Calculated properties

1. orthorhombic Zn6GaAl5 (space group Cmmm, #65): r²SCAN number of electrons in occupied 3p states per Al atom 2.7, normalized first moment of the occupied Al 3p projected density of states about E_F -4.50 eV
2. orthorhombic CeRh2Si (space group Cmcm, #63): r²SCAN number of electrons in occupied 5d states per Ce atom 2.1, normalized first moment of the occupied Ce 5d projected density of states about E_F -2.64 eV, number of electrons in occupied 4f states per Ce atom 1.1, normalized first moment of the occupied Ce 4f projected density of states about E_F -0.52 eV, number of electrons in occupied 4d states per Rh atom 8.4, normalized first moment of the occupied Rh 4d projected density of states about E_F -2.81 eV
3. Hg3Te2Br2 (space group I213): r2SCAN+rVV10 number of electrons in occupied 5d states per Hg atom 9.9, band center ε_5d − E_VBM of occupied Hg states -5.93 eV, number of electrons in occupied 5s states per Te atom 1.9, band center ε_5s − E_VBM of occupied Te states -10.60 eV, number of electrons in occupied 5p states per Te atom 4.5, band center ε_5p − E_VBM of occupied Te states -1.85 eV
4. LaYH2Cl4 (space group P-6m2): r2SCAN+rVV10 number of electrons in occupied 5d states per La atom 1.8, number of electrons in occupied 4f states per La atom 0.2, band center ε_4f − E_VBM of occupied La states -1.36 eV, number of electrons in occupied 4d states per Y atom 1.7, number of electrons in occupied 1s states per H atom 1.1, band center ε_1s − E_VBM of occupied H states -1.40 eV
5. Co2SbTe3 (space group Pm): r²SCAN number of electrons in occupied 3d states per Co atom 8.0, normalized first moment of the occupied Co 3d projected density of states about E_F -1.99 eV, number of electrons in occupied 5s states per Sb atom 1.8, normalized first moment of the occupied Sb 5s projected density of states about E_F -9.44 eV, number of electrons in occupied 5p states per Sb atom 3.3, normalized first moment of the occupied Sb 5p projected density of states about E_F -3.42 eV
6. tetragonal Ca2AgIn5 (space group I4/mmm, #139): r²SCAN number of electrons in occupied 4d states per Ag atom 9.8, normalized first moment of the occupied Ag 4d projected density of states about E_F -4.72 eV, number of electrons in occupied 5s states per In atom 1.3, normalized first moment of the occupied In 5s projected density of states about E_F -5.12 eV, number of electrons in occupied 5p states per In atom 2.3, normalized first moment of the occupied In 5p projected density of states about E_F -2.57 eV
7. monoclinic Ni2PdTe3 (space group P2_1/m, #11): r2SCAN+rVV10 number of electrons in occupied 5p states per Te atom 4.2, normalized first moment of the occupied Te 5p projected density of states about E_F -3.71 eV
8. MgNb4Ir5 (space group P4/mmm): r²SCAN number of electrons in occupied 4d states per Nb atom 4.1, normalized first moment of the occupied Nb 4d projected density of states about E_F -2.84 eV, number of electrons in occupied 5d states per Ir atom 8.0, normalized first moment of the occupied Ir 5d projected density of states about E_F -3.13 eV
9. orthorhombic C7H10N2O (space group Pca2_1, #29): r2SCAN+rVV10 number of electrons in occupied 2p states per C atom 2.8, band center ε_2p − E_VBM of occupied C states -5.52 eV, number of electrons in occupied 1s states per H atom 0.7, band center ε_1s − E_VBM of occupied H states -6.26 eV, number of electrons in occupied 2p states per O atom 4.8, band center ε_2p − E_VBM of occupied O states -4.03 eV
10. trigonal Mo3Te4Se2 (space group P3m1, #156): r2SCAN+rVV10 number of electrons in occupied 4d states per Mo atom 5.4, band center ε_4d − E_VBM of occupied Mo states -2.54 eV, number of electrons in occupied 5s states per Te atom 1.8, band center ε_5s − E_VBM of occupied Te states -11.27 eV, number of electrons in occupied 5p states per Te atom 4.1, band center ε_5p − E_VBM of occupied Te states -3.07 eV
11. orthorhombic GdThAu2 (space group Pmn2_1, #31): r²SCAN number of electrons in occupied 5d states per Gd atom 2.1, normalized first moment of the occupied Gd 5d projected density of states about E_F -2.33 eV, number of electrons in occupied 4f states per Gd atom 7.0, normalized first moment of the occupied Gd 4f projected density of states about E_F -5.73 eV, number of electrons in occupied 6d states per Th atom 3.0, normalized first moment of the occupied Th 6d projected density of states about E_F -2.43 eV
12. tetragonal LaIr2P2 (space group P4/nmm, #129): r²SCAN number of electrons in occupied 3p states per P atom 3.5, normalized first moment of the occupied P 3p projected density of states about E_F -5.09 eV
13. Ti3NiIr2In2Al (space group Amm2): r²SCAN number of electrons in occupied 3d states per Ti atom 2.8, normalized first moment of the occupied Ti 3d projected density of states about E_F -2.28 eV, number of electrons in occupied 3d states per Ni atom 8.9, normalized first moment of the occupied Ni 3d projected density of states about E_F -2.21 eV, number of electrons in occupied 5d states per Ir atom 8.0, normalized first moment of the occupied Ir 5d projected density of states about E_F -3.38 eV
14. monoclinic MgHf2Zr3N6 (space group C2/m, #12): r²SCAN number of electrons in occupied 5d states per Hf atom 2.3, normalized first moment of the occupied Hf 5d projected density of states about E_F -4.70 eV, number of electrons in occupied 4d states per Zr atom 2.4, normalized first moment of the occupied Zr 4d projected density of states about E_F -4.20 eV, number of electrons in occupied 2p states per N atom 4.2, normalized first moment of the occupied N 2p projected density of states about E_F -5.05 eV
15. tetragonal Sr2CuZn3Ge4 (space group P-4m2, #115): r²SCAN number of electrons in occupied 3d states per Cu atom 9.8, normalized first moment of the occupied Cu 3d projected density of states about E_F -2.96 eV, number of electrons in occupied 3d states per Zn atom 9.9, normalized first moment of the occupied Zn 3d projected density of states about E_F -7.63 eV, number of electrons in occupied 4s states per Ge atom 1.7, normalized first moment of the occupied Ge 4s projected density of states about E_F -8.43 eV
16. monoclinic Tl2Au2PuSe4 (space group C2/m, #12): r2SCAN+rVV10 number of electrons in occupied 6s states per Tl atom 1.9, band center ε_6s − E_VBM of occupied Tl states -4.81 eV, number of electrons in occupied 6p states per Tl atom 1.0, number of electrons in occupied 5d states per Au atom 9.6, band center ε_5d − E_VBM of occupied Au states -3.88 eV, number of electrons in occupied 6d states per Pu atom 2.5
17. Sn2SCl2 (space group P21/m): r2SCAN+rVV10 number of electrons in occupied 5s states per Sn atom 1.8, band center ε_5s − E_VBM of occupied Sn states -5.49 eV, number of electrons in occupied 5p states per Sn atom 1.6, number of electrons in occupied 3p states per S atom 4.6, band center ε_3p − E_VBM of occupied S states -2.45 eV, number of electrons in occupied 3p states per Cl atom 5.4
18. monoclinic SnSb3As (space group Cc, #9): r2SCAN+rVV10 number of electrons in occupied 5s states per Sn atom 1.5, band center ε_5s − E_VBM of occupied Sn states -7.37 eV, number of electrons in occupied 5p states per Sn atom 2.4, band center ε_5p − E_VBM of occupied Sn states -3.49 eV, number of electrons in occupied 5s states per Sb atom 1.8, band center ε_5s − E_VBM of occupied Sb states -8.81 eV
19. monoclinic KNiAs (space group C2/m, #12): r2SCAN+rVV10 number of electrons in occupied 4p states per As atom 4.1, normalized first moment of the occupied As 4p projected density of states about E_F -2.96 eV
20. tetragonal Sr2CoAsN (space group P4/mmm, #123): r²SCAN number of electrons in occupied 2p states per N atom 4.6, normalized first moment of the occupied N 2p projected density of states about E_F -3.74 eV
21. ZrTa2N4 (space group Cmcm): r²SCAN number of electrons in occupied 4d states per Zr atom 2.1, normalized first moment of the occupied Zr 4d projected density of states about E_F -5.31 eV, number of electrons in occupied 5d states per Ta atom 2.9, normalized first moment of the occupied Ta 5d projected density of states about E_F -5.39 eV, number of electrons in occupied 2p states per N atom 4.2, normalized first moment of the occupied N 2p projected density of states about E_F -5.45 eV
22. tetragonal Hf2MoIr (space group P4/mmm, #123): r²SCAN number of electrons in occupied 5d states per Hf atom 3.0, normalized first moment of the occupied Hf 5d projected density of states about E_F -2.40 eV, number of electrons in occupied 4d states per Mo atom 5.4, normalized first moment of the occupied Mo 4d projected density of states about E_F -1.57 eV, number of electrons in occupied 5d states per Ir atom 8.0, normalized first moment of the occupied Ir 5d projected density of states about E_F -3.26 eV
23. La3YPd12 (space group P4/mmm): r²SCAN number of electrons in occupied 4d states per Pd atom 9.3, normalized first moment of the occupied Pd 4d projected density of states about E_F -2.67 eV
24. tetragonal Ti2CrPtN (space group P4/mmm, #123): r²SCAN number of electrons in occupied 3d states per Ti atom 2.7, normalized first moment of the occupied Ti 3d projected density of states about E_F -2.72 eV, number of electrons in occupied 3d states per Cr atom 4.8, normalized first moment of the occupied Cr 3d projected density of states about E_F -2.73 eV, number of electrons in occupied 5d states per Pt atom 8.9, normalized first moment of the occupied Pt 5d projected density of states about E_F -3.94 eV
25. trigonal CoPt2 (space group P-3m1, #164): r²SCAN number of electrons in occupied 3d states per Co atom 7.6, normalized first moment of the occupied Co 3d projected density of states about E_F -2.66 eV, number of electrons in occupied 5d states per Pt atom 9.0, normalized first moment of the occupied Pt 5d projected density of states about E_F -3.69 eV
26. Ca2PdF6 (space group Cmce): r²SCAN number of electrons in occupied 4d states per Pd atom 8.4, band center ε_4d − E_VBM of occupied Pd states -1.28 eV, number of electrons in occupied 2p states per F atom 5.7, band center ε_2p − E_VBM of occupied F states -4.27 eV
27. orthorhombic YNbRh2Bi2 (space group Pmn2_1, #31): r²SCAN number of electrons in occupied 6s states per Bi atom 1.6, band center ε_6s − E_VBM of occupied Bi states -11.41 eV, number of electrons in occupied 6p states per Bi atom 3.5, band center ε_6p − E_VBM of occupied Bi states -3.16 eV
28. Yb2WO6 (space group P2/c): r²SCAN number of electrons in occupied 2p states per O atom 4.9, band center ε_2p − E_VBM of occupied O states -2.85 eV
29. trigonal LaGaGe (space group P3m1, #156): r²SCAN number of electrons in occupied 4p states per Ga atom 2.0, normalized first moment of the occupied Ga 4p projected density of states about E_F -3.40 eV, number of electrons in occupied 4s states per Ge atom 1.2, normalized first moment of the occupied Ge 4s projected density of states about E_F -9.16 eV, number of electrons in occupied 4p states per Ge atom 2.8, normalized first moment of the occupied Ge 4p projected density of states about E_F -3.21 eV
30. double perovskite Ba2ErRuO6: r²SCAN number of electrons in occupied 2p states per O atom 5.0, band center ε_2p − E_VBM of occupied O states -2.57 eV
31. C20H18O2 (space group P-1): r2SCAN+rVV10 number of electrons in occupied 2p states per C atom 2.8, band center ε_2p − E_VBM of occupied C states -4.29 eV, number of electrons in occupied 1s states per H atom 0.7, band center ε_1s − E_VBM of occupied H states -5.13 eV, number of electrons in occupied 2p states per O atom 4.6, band center ε_2p − E_VBM of occupied O states -3.70 eV
32. Sr2FeSbO6 (space group I4/m): r2SCAN+U number of electrons in occupied 3d states per Fe atom 5.6, band center ε_3d − E_VBM of occupied Fe states -5.74 eV, number of electrons in occupied 5s states per Sb atom 0.6, band center ε_5s − E_VBM of occupied Sb states -8.27 eV, number of electrons in occupied 5p states per Sb atom 1.0, band center ε_5p − E_VBM of occupied Sb states -4.79 eV